Na3Li2Ni3N3 (space group #189) was studied in r2SCAN, where its density ρ equals 3.23 g/cm3, its energy above the lowest-energy combination of other phases equals -4 meV/atom, its cohesive energy E_c equals 3.44 eV atom⁻¹ and its total DOS at the Fermi energy equals 0.28 per eV per atom.
Within r2SCAN+rVV10, BiSbIBr (space group #12) is found to have a density ρ of 6.23 g/cm3, an energy above the lowest-energy combination of other phases of 25 meV/atom and a cohesive energy E_c of 2.49 eV atom⁻¹.
Experimentally, FeSbO4 (rutile, P42/mnm) has a density of 6 g/cm³ (powder). Within r2SCAN+U, FeSbO4 (space group P2/c) is found to have a density ρ of 5.39 g/cm3 and an energy above the lowest-energy combination of other phases of 64 meV/atom.
AuPS4 (space group #2) was studied in r2SCAN+rVV10, where its density ρ equals 3.86 g/cm3, its energy above the lowest-energy combination of other phases equals -26 meV/atom and its cohesive energy E_c equals 3.46 eV atom⁻¹.
Li2AgAlP2 (space group P-4m2) was studied in r2SCAN, where its density ρ equals 3.56 g/cm3, its energy above the lowest-energy combination of other phases equals 52 meV/atom and its cohesive energy E_c equals 3.34 eV atom⁻¹.
Within r2SCAN, MnFe2TiS4 (space group #111) is found to have a density ρ of 3.30 g/cm3, an energy above the lowest-energy combination of other phases of 125 meV/atom and a cohesive energy E_c of 4.51 eV atom⁻¹.
Sr4Fe2Te4I5 (space group #87) was studied in r2SCAN+rVV10, where its density ρ equals 5.06 g/cm3, its energy above the lowest-energy combination of other phases equals 75 meV/atom and its cohesive energy E_c equals 3.66 eV atom⁻¹.
Within r2SCAN, MgCN2 (space group I-4m2) is found to have a density ρ of 1.92 g/cm3 and a cohesive energy E_c of 5.37 eV atom⁻¹.
UPtAs (space group #194) was studied in r2SCAN, where its density ρ equals 13.41 g/cm3, its energy above the lowest-energy combination of other phases equals -20 meV/atom, its cohesive energy E_c equals 5.68 eV atom⁻¹ and its total DOS at the Fermi energy equals 0.70 per eV per atom.
WON (space group P21/c) was studied in r2SCAN, where its density ρ equals 11.73 g/cm3, its energy above the lowest-energy combination of other phases equals 126 meV/atom, its cohesive energy E_c equals 6.42 eV atom⁻¹ and its total DOS at the Fermi energy equals 0.37 per eV per atom.
Ca2Cu2ZnGe3 (space group #11) was studied in r2SCAN, where its density ρ equals 5.40 g/cm3, its energy above the lowest-energy combination of other phases equals 18 meV/atom, its cohesive energy E_c equals 3.61 eV atom⁻¹ and its total DOS at the Fermi energy equals 0.35 per eV per atom.
Cs2TlGaF6 (space group #225) was studied in PBEsol, where its density ρ equals 5.71 g/cm3.
Within r2SCAN, Eu2H2(BH4)Br (space group Pmm2) is found to have a density ρ of 5.23 g/cm3, an energy above the lowest-energy combination of other phases of 16 meV/atom and a cohesive energy E_c of 3.37 eV atom⁻¹.
When Rb3Bi (Fm-3m) is measured, the density is 4.27 g/cm³ (cubic, X-ray density). Within r2SCAN+rVV10, cubic Rb3Bi is found to have a density ρ of 4.40 g/cm3, an energy above the lowest-energy combination of other phases of -100 meV/atom and a cohesive energy E_c of 1.74 eV atom⁻¹.
Within r2SCAN, NaLi3N4 (space group #47) (no spin) is found to have a density ρ of 1.92 g/cm3, a cohesive energy E_c of 3.40 eV atom⁻¹ and a total DOS at the Fermi energy of 0.20 per eV per atom.
Cs2CoPdF6 (space group #123) was studied in r2SCAN+U, where its density ρ equals 5.68 g/cm3 and its energy above the lowest-energy combination of other phases equals 18 meV/atom.
K2TeI6 (potassium hexaiodotellurate(IV)) (space group #87) was studied in r2SCAN, where its density ρ equals 4.11 g/cm3, its energy above the lowest-energy combination of other phases equals 15 meV/atom and its cohesive energy E_c equals 2.13 eV atom⁻¹.
NaWF7 (space group #160) was studied in PBE, where its density ρ equals 3.85 g/cm3, its energy above the lowest-energy combination of other phases equals -13 meV/atom and its cohesive energy E_c equals 4.69 eV atom⁻¹.
Within r2SCAN+U, Li2AlMoO4 (space group #2) (no spin) is found to have a density ρ of 4.84 g/cm3.
Within r2SCAN, Fe4Co3Al (space group #229) is found to have a density ρ of 7.52 g/cm3, a cohesive energy E_c of 4.70 eV atom⁻¹ and a total DOS at the Fermi energy of 0.817 per eV per atom.
Ba2Au15As2 (space group C2/m) (no spin) was studied in r2SCAN, where its density ρ equals 14.03 g/cm3, its cohesive energy E_c equals 3.48 eV atom⁻¹ and its total DOS at the Fermi energy equals 0.301 per eV per atom.
Within r2SCAN+rVV10, Li4CuAlSe4 (space group #59) is found to have a density ρ of 3.62 g/cm3, an energy above the lowest-energy combination of other phases of 39 meV/atom and a cohesive energy E_c of 3.64 eV atom⁻¹.
Within r2SCAN+U, AcCoO3 (space group #74) is found to have a density ρ of 9.19 g/cm3, an energy above the lowest-energy combination of other phases of -64 meV/atom and a total DOS at the Fermi energy of 0.11 per eV per atom.
Ta2VFe3 (space group #194) was studied in r2SCAN, where its density ρ equals 11.70 g/cm3, its energy above the lowest-energy combination of other phases equals -28 meV/atom, its cohesive energy E_c equals 5.90 eV atom⁻¹ and its total DOS at the Fermi energy equals 0.57 per eV per atom.
La2AsTe (space group #166) (no spin) was studied in r2SCAN, where its density ρ equals 6.24 g/cm3, its cohesive energy E_c equals 5.15 eV atom⁻¹ and its total DOS at the Fermi energy equals 0.45 per eV per atom.
Within r2SCAN+D4, Bi2O2S (bismuth oxysulphide) (space group #58) is found to have a density ρ of 9.03 g/cm3 and an energy above the lowest-energy combination of other phases of -38 meV/atom.
Li14Al2Si3 (space group #160) was studied in PBE, where its density ρ equals 1.35 g/cm3, its energy above the lowest-energy combination of other phases equals 9 meV/atom, its cohesive energy E_c equals 2.49 eV atom⁻¹ and its total DOS at the Fermi energy equals 0.19 per eV per atom.
Within r2SCAN+rVV10, AlCl2F (space group Immm) is found to have a density ρ of 2.70 g/cm3, an energy above the lowest-energy combination of other phases of 21 meV/atom and a cohesive energy E_c of 4.33 eV atom⁻¹.
Within r2SCAN+U, Li4Fe3F12 (space group #5) is found to have a density ρ of 3.58 g/cm3 and an energy above the lowest-energy combination of other phases of 16 meV/atom.
NaMgSb (space group #186) was studied in r2SCAN, where its density ρ equals 3.63 g/cm3, its energy above the lowest-energy combination of other phases equals 58 meV/atom and its cohesive energy E_c equals 2.38 eV atom⁻¹.
Experimentally, Ca2IrH5 (fluorite-type metal lattice, Fm-3m) has a density of 4.8 g/cm³. Ca2IrH5 (space group #129) was studied in PBE, where its density ρ equals 4.83 g/cm3, its energy above the lowest-energy combination of other phases equals -62 meV/atom and its cohesive energy E_c equals 3.43 eV atom⁻¹.
Within PBE, CsAg2VTe4 (space group #28) is found to have a density ρ of 4.66 g/cm3, an energy above the lowest-energy combination of other phases of 0 meV/atom and a cohesive energy E_c of 3.01 eV atom⁻¹.